Calculated properties

compound & space group & functional & cell volume per atom [A^3/atom] \\
\hline
anti-B-sesquioxide-type Mg3N2 & C2/m & SOGGA11 & 12 \\